Calculated properties

r²SCAN run on Ni3Al (trinickel aluminide) (#221), P_i, P absorbed from P2 gas into its preferred site, coordinated to 6 Ni (remark: not checked against measurements; run without spin, though r2SCAN would give the crystal moments) finished: heat of solution without zero-point correction = -0.54 eV, solution energy E_sol including zero-point energy = -0.47 eV
r2SCAN on r2SCAN+rVV10 geometries run on SnO2 with an amorphous structure, reaction Sn-O + NH3 → Sn-NH2 + H-O of one molecule with one Sn-O bond, for one 2.05 Å Sn–O bond chosen for its low-energy transition state, attacked Sn coordinated by 5 O, leaving O by 3 Sn, Sn–O–Sn angles 106° and 126° to that bond (remark: barely checked against measurements; a learned potential made the glass; other bonds change too; probably about 0.2 eV too low, to judge by coupled cluster on molecules; the search is unsure in glasses with a metal; the attacked bond doesn't fully break) finished: transition-state energy relative to the gas-phase molecule and pristine glass = 0.46 eV
r²SCAN run on In-Ga-Zn oxide (amorphous, 1:1:2 metal atomic ratio), In atom (neighbours O at 2.14, 2.17, 2.18 and 2.18 Å; H at 2.38 Å; nearest metal Zn at 2.75 Å; 2.02 Å from the defect) with the most spin in its sphere at an O vacancy holding one H (charge 0; as H on metal; the missing O was bonded to 3 In and 1 Zn; nearest metals Zn at 1.9 Å, In at 2.0 Å, In at 2.3 Å, In at 2.6 Å and Zn at 3.7 Å) (remark: not checked against measurements; a learned potential made the glass; it may ionize in a larger cell; this method's Ga and In couplings were 30 to 70% too small in two measured radicals; the isotropic part lacks core polarization; this form is never the stable one in HSE06) finished: ¹¹⁵In Fermi contact hyperfine coupling = 4778 MHz, ¹¹⁵In A-tensor principal value (smallest by absolute value) = 4724 MHz, middle eigenvalue of the In-115 hyperfine matrix (ordered by magnitude) = 4726 MHz, principal hyperfine parameter Aii of ¹¹⁵In (largest in magnitude) = 4884 MHz
HSE06 on r2SCAN geometries run on In-Ga-O in the amorphous phase (In:Ga at. ratio 1:1), Ga atom (bonded to 4 O; 3.97 Å from the defect) at an O vacancy with one H 2.4 Å away (charge -1; as H on metal; the missing O was bonded to 1 In and 2 Ga; the metals nearest to the vacant site are Ga at 1.3 Å, In at 1.9 Å, Ga at 2.2 Å, Ga at 3.6 Å and In at 3.6 Å) (remark: such values missed their lab check; a learned potential made the glass; metals trap two of the electrons, and in HSE06 such forms are almost never as stable as charge +1) finished: ⁷¹Ga NMR quadrupolar coupling parameter C_Q = -8.2 MHz
PBEsol ΔSCF on r2SCAN+rVV10 geometries run on clean β-Ga2O3(010) surface, surface Ga atom (bonded to H and 3 O; 0.1 Å above the adsorbate-free surface's top heavy atom) beside reacted H2 (split into H (on Ga) and H (on O)), coverage 0.73 × 10¹⁴ cm⁻² (remark: its lab check passed, but had no case like this; the surface is metastable, as it has a lower form; other products may be lower) finished: Ga 2p3/2 binding energy shift relative to the substrate peak = -0.65 eV
r²SCAN run on In-Ga-Zn oxide (amorphous, 1:3:2 metal atomic ratio), O atom (bonded to 3 Ga; 2.76 Å from the defect) at an O vacancy (charge +2; the missing O was bonded to 2 Ga and 1 Zn; nearest metals Ga at 2.0 Å, Zn at 2.2 Å, Ga at 2.2 Å, Ga at 2.9 Å and Ga at 2.9 Å) (remark: such values missed their lab check; a learned potential made the glass) finished: ¹⁷O quadrupole coupling constant (C_Q) = 6.01 MHz, asymmetry parameter η of the electric field gradient tensor = 0.18
HSE06 ΔSCF on r2SCAN+rVV10 geometries run on fluorinated anatase TiO2(101), with 5.2 terminal F and 5.2 bridging F per nm², O atom (bonded to H and C, and to Ti of the surface; donating an H bond to F) of intact adsorbed acetylacetone (enol), coverage 0.86 per nm² (remark: its lab check passed, but had no case like this; a bond of the surface opens) finished: O 1s binding energy (referenced to the vacuum level of the adsorbate-free surface, calibrated to one measured line) = 540.66 eV, O 1s binding energy shift relative to the substrate peak = 3.13 eV
PBEsol on HSE06 geometries run on baddeleyite (zirconium oxide), Ru_Zr, charge +1, spin 3/2, about C1 symmetry, nucleus: O with 1 Ru at 1.87 Å and 2 Zr at 2.15 to 2.23 Å, 1.87 Å from the atom with the most spin finished: isotropic part of the ¹⁷O hyperfine tensor = -3.27 MHz, ¹⁷O anisotropic hfi parameter (A∥ − a)/2 = 6.24 MHz, nuclear quadrupole coupling constant of ¹⁷O = -3.81 MHz, Voronoi spin population of the atom = 0.232 electrons
RPBE run on diffusion of the pair of substitutional Ru and a vacancy on Al sites along the Σ3 (112)[1-10] symmetric tilt grain boundary in L12 Al3Sc (remark: not checked against measurements) finished: defect formation energy at the boundary minus that of the same defect in bulk Al3Sc = -0.33 eV
ωB97X-D3(BJ) run on transition state of the gas-phase abstraction Mo((CH3)3CN)2Cl2 + CH3 → Mo((CH3)3CN)2Cl + CH3Cl, on the doublet potential energy surface finished: d(Mo–Cl) of the breaking bond = 2.30 Å, Mayer bond index of the breaking Mo···Cl bond = 0.85, forming C–Cl bond length = 2.15 Å, Mayer bond order of the developing carbon–chlorine bond = 0.47
harmonic transition-state theory on optB88-vdW//rev-vdW-DF2 run on cleavage of adsorbed SiICH3 into adsorbed SiCH3 and one I adatom on the Si-terminated (021) face of TiSi2 in the C49 structure (lattice constants ordered a < c < b) (remark: the same calculation in rev-vdW-DF2 missed its lab check on barriers; only an estimate, as no saddle converged) finished: log10 kf(200 °C) in s⁻¹ = 10.8, log10 kf(300 °C) in s⁻¹ = 11.1, log10 kf(400 °C) in s⁻¹ = 11.4, log10 of the reverse reaction rate per site in s⁻¹ at unit coverages and 300 °C = 5.1
GGA-PBEsol run on wurtzite Al0.75Sc0.25N with Si on 2.08% of the cation sites and C on 2.08% of the anion sites, stress-free, one quasi-random Al35Sc12SiCN47 cell, lowest unconstrained path found for polarization reversal in 48 formula units (remark: not checked against measurements) finished: activation barrier for ferroelectric switching = 72.5 meV per formula unit